## TiAlAuSe₄ (I4̄), on the lattice of AgAlTiSe4
CAM-B3LYP results
photon energy at which the absorption coefficient reaches 10 μm⁻¹: 4.743 eV
reflectance (589 nm): 17.44 %
refractive index at 589 nm: 2.434
extinction coefficient at 589 nm: 0.000
refractive index at 193 nm: 2.382
extinction coefficient at 193 nm: 1.728

## Ga₂AgTa (P4/mmm)
PBEsol results
θ_D^el: 302.1 K

## LaTeO (Cmce)
MS2 results
DOS within ~0.4 eV of E_F: 0.191 states/eV per atom

## Y6Sb5S (C2/m)
r2SCAN-L results
DOS within ~0.4 eV of E_F: 0.211 states/eV per atom